First-principles data

With PET-OMat-S (machine-learned potential), we obtain for MnTiP2 (P-3m1, #164) (remark: without LO-TO splitting) a highest-frequency Γ mode without LO–TO splitting of 361 1/cm.

Calculations on Al2NP (R3m, #160) (Pm order with 50% unlike pairs) with r2SCAN+D3(BJ) yield a V/N of 14.8 A^3/atom.

Calculations on TiMoS4 (P-6m2, #187) (+1.5% shear strain between [11-20] and [1-100]) with PBE+D3(BJ) (remark: doubtful) yield a DOS near EF (about ±0.2 eV) of 0.194 states/eV per atom.

With r²SCAN, we obtain for MnFe3 (Pmm2, #25) (+1.6% biaxial strain in the (010) plane) a V/N of 10.2 A^3/atom.

With LDA, we obtain for Mn3HgSTe3 (P3m1) (on the lattice of Mg3HgSTe3) (remark: doubtful) a DOS near EF (about ±0.2 eV) of 0.272 states/eV per atom and a spin polarization around the Fermi energy of -33.44 %.

Calculations on InBPAs (Pmm2, #25) with PBE+D3(BJ) (remark: doubtful) yield a DOS near EF (about ±0.2 eV) of 0.082 states/eV per atom.

Calculations on MgHgTe10 (C2/m, #12) (at 4 GPa) with optB88-vdW yield a theoretical energy band gap of 0.00 eV.

Calculations on ZrNbN2 (P4/mmm, #123) with PW91 yield a DOS near EF (about ±0.2 eV) of 0.458 states/eV per atom.